Computed values

- cristobalite-like germanium diselenide (space group I-42d), Cu dopant on a Ge site: HSE06 distance from the Cu atom to its nearest neighbour, Se (charge -2) 2.39 Å, displacement of the Cu atom from the lattice site (charge -2) 0.01 Å, distance from the Cu atom to its nearest neighbour, Se (charge -3) 2.41 Å, displacement of the Cu atom from the lattice site (charge -3) 0.02 Å